Task: estimate the r2SCAN meta-GGA result for ε-Ti2N(0 0 1) (film 7.5 angstroms in thickness).
Answer: density of states within about 0.2 eV of the Fermi level 0.864 states/eV per atom

Task: estimate the DFT (PBE) result for a neutral magnesium vacancy (10-fold site) in monoclinic Sr3Mg3N4 (space group #10) (supercell of 30 atoms).
Answer: mean outward shift of the defect site's first shell of neighbours 0.295 Å and largest shift of a host atom 0.296 Å

Measurements on the (110) surface of AlSb (F-43m) find a work function of 4.86 eV (single crystal, (110) face, p-type, cleaved facet).
Q: What does TPSS give for cubic AlSb(1 1 0) (space group #216) (film 6.5 angstroms in thickness)?
A: The work function is 4.97 eV.

Q: What does PBE+D3(BJ) give for a free-standing 2D crystal of monoclinic ordered W0.5Mo0.5SSe (space group #8) (3L) (remark: doubtful)?
A: The electron affinity is 4.09 eV.